First-principles data

At the MS0 level, a (11-20)-oriented surface of trigonal ZnBeMgTe3 in P3m1, no. 156 (slab thickness = 8.5 Å) (remark: doubtful: it includes the strain energy of another functional's geometry) shows a surface energy γ of 0.28 J/m^2.
According to hybrid DFT (HSE06), a (10-10)-oriented surface of hexagonal Cu2ScMg in P6_3/mmc, no. 194 (slab thickness = 7.6 Å) (remark: doubtful: it includes the strain energy of another functional's geometry) has a surface energy γ of 1.57 J/m^2.